## InGaZnO4 with an amorphous structure, In atom (neighbours O at 2.07, 2.08, 2.16, 2.21 and 2.29 Å; nearest metal Zn at 3.01 Å; 4.02 Å from the defect) at an O vacancy (charge +1; the missing O was bonded to 2 In and 2 Zn; nearest metals Zn at 1.9 Å, In at 2.1 Å, In at 2.4 Å, Ga at 3.0 Å and Zn at 3.4 Å)
DFT (r2SCAN) results
remark: a learned potential made the glass; it may ionize in a larger cell; this form is never the stable one in HSE06
s-orbital spin population in the atom's PAW sphere: 0.005 electrons
p-orbital spin population in the atom's PAW sphere: 0.000 electrons
d contribution to the atomic spin moment inside the PAW sphere: 0.000 electrons